Computed values

[r2SCAN+U shifted to the HSE06 gap] Gd3Fe4CmO12 (Pm): E_onset (direct absorption, α = 1/μm) = 3.71 eV, calculated absorption onset energy minus bandgap = 0.06 eV, E_onset (direct absorption, α = 10/μm) = 3.92 eV, direct optical absorption coefficient α at λ = 589 nm = 0.00 per μm, ideal PCE at 0.5 μm absorber thickness (direct transitions only) = 0.6 %
[r²SCAN] Nb4W3Rh (Pmmm): average net Bader charge per Nb atom = 0.83 e, average net Bader charge per W atom = -0.69 e, average net Bader charge per Rh atom = -1.26 e